## γ-gallium(II) selenide, 2D slab, layer number N = 1
rev-vdW-DF2 results
cleavage energy: 0.25 J m-2

## Mo1 Se1 Te1 (#160), 2D slab, 2 layers thick
PET-OMAD-S+D3(BJ) (machine-learned potential) results
cleavage energy: 1.03 J m-2

## Br1 Ge1 I1 (#156), 2D slab, 3 layers thick
DFT-LDA results
cleavage energy: 0.18 J m-2

## Sb1 Sc1 Se1 Te2 (#160), 2D slab, 3 layers thick
PET-OMAD-S+D3(BJ) (machine-learned potential) results
cleavage energy: 0.78 J m-2

## LiGaCl4 (C2/m), sheet, 3 layers
PET-OMAD-S+D3(BJ) (machine-learned potential) results
cleavage energy: 0.29 J m-2

## ordered GaTe0.5Se0.5 (#156), 2D slab, layer number N = 1
PET-OMat-S+D3(BJ) (machine-learned potential) results
cleavage energy: 0.31 J m-2

## rhombohedral antimony(III) selenide, 2D slab, 3 layers thick
SevenNet-0+D3(BJ) (machine-learned potential) results
cleavage energy: 0.43 J m-2

## Bi2 O1 S2 (#129), 2D slab, 2 layers thick
PBE+D3(BJ) results
cleavage energy: 0.71 J m-2

## ordered PtS0.5Se1.5 (#8), 2D slab, layer number N = 1
r2SCAN+D3(BJ) results
cleavage energy: 0.43 J m-2

## Ga1 Sb1 Te3 (#160), 2D slab, layer number N = 1
DFT-LDA results
cleavage energy: 0.31 J m-2

## Br1 I1 Pb1 (#160), 2D slab, layer number N = 1
rev-vdW-DF2 results
cleavage energy: 0.18 J m-2

## Bi1 Sb1 Se3 (#160), 2D slab, 2 layers thick
PET-MAD-S 1.6+D3(BJ) (machine-learned potential) results
cleavage energy: 0.36 J m-2

## Cl2 N2 Nb1 Sb1 (#160), 2D slab, 2 layers thick
SevenNet-0+D3(BJ) (machine-learned potential) results
cleavage energy: 0.33 J m-2

## Hf1 Se4 Ta1 (#10), 2D slab, 2 layers thick
PBE+D3(BJ) results
cleavage energy: 0.56 J m-2

## ordered W0.75Mo0.25S1.5Se0.5 (#8), 2D slab, layer number N = 1
PET-OMat-S+D3(BJ) (machine-learned potential) results
cleavage energy: 0.52 J m-2

## CdI2-type titanium(IV) telluride, 2D slab, 4 layers thick
DFT-LDA results
cleavage energy: 0.36 J m-2